Simulation summary

- the gas-phase abstraction Si(CH3)4 + CF3 → Si(CH2)(CH3)3 + CHF3: ωB97X-D3(BJ) ΔS of reaction at 1 bar and 298 K 27.9 J/(mol K), zero-point energy correction to the reaction enthalpy -1.7 kJ mol⁻¹